DFT results

When hexagonal Hf₄GaGeB₂ [P6̄m2, #187] (constrained to the Hf₄GaGeC₂ lattice) is calculated with OFR2, the density of states within about 0.2 eV of the Fermi level is 0.511 states/eV per atom.

We ran PBEsol on orthorhombic NiAgCu₆ [Pmm2, #25] and found that its density of states within about 0.2 eV of the Fermi level is 0.409 states/eV per atom.

When Ag2CdGeSe3Te [Cm] (-0.5% uniaxial strain along [100]) is calculated with HSE06, the lattice constant a is 8.538 Å, the lattice constant b is 8.419 Å, the lattice constant c is 7.501 Å, the density is 5.685 g/cm³, the mean distance to the nearest neighbour is 2.513 Å and the shortest distance from Ag to its first shell of neighbours is 2.651 Å.

When tetragonal Au₂Bi₂O₂SSe [P4mm, #99] is calculated with SevenNet-l3i5+D3(BJ) (machine-learned potential), the volume is 17.9 Å³/atom.

When Ag6Cu [R-3] is calculated with PBEsol, the formation energy is 0.05 eV/atom.

We ran HSEsol on Ta7NbC4 [Pm] and found that its volume is 13.5 Å³/atom.

When orthorhombic W₂TiVO₈ [Cmmm, #65] is calculated with r2SCAN (remark: not the ground state), the density of states within about 0.4 eV of the Fermi level is 0.282 states/eV per atom, the spin polarisation near the Fermi level is 36.00 % and the largest spin moment on one atom is 1.624 μB.

When rhombohedral Sc₂CF₂ [R3̄m, #166] (strained +0.75% in shear between [112̄0] and [0001]) is calculated with LDA (remark: doubtful: the result may have an error that comes from the set-up or the analysis), the mean electron effective mass is 0.61 m_e.